DFT results

With PBEsol, we obtain for SrNiAu2 [No. 160] a volume of 21.8 Å3/atom.
With GFN1-xTB (tight binding), we obtain for TaSi5C6 [No. 156] a volume of 11.7 Å3/atom.
Calculations on Ir2PdGa3 [No. 123] with PET-OMat-S (machine-learned potential) yield an E_form of -0.44 eV atom⁻¹.
Calculations on RuCu8 [No. 139] (at 12 GPa) with PET-MAD-S 1.6 (machine-learned potential) yield a lowest optical-branch frequency at the BZ center (negative for an imaginary mode) of 150.3 cm-1.